Computed values

Within RPBE-D3//r2SCAN+rVV10, atomic H adsorbed on hydroxylated anatase TiO2(001), with 4.7 terminal OH per nm² (adsorbate surface density 0.78 × 10¹⁸ m⁻²) (remark: not checked against measurements; a self-trapped state could be lower; the gap nearly closes, so it's sensitive to the cell and method; the real surface's reconstruction is left out) is found to have an adsorption energy (negative if bound) of -2.36 eV and an adsorption energy (against half a free H2 molecule) of -0.07 eV.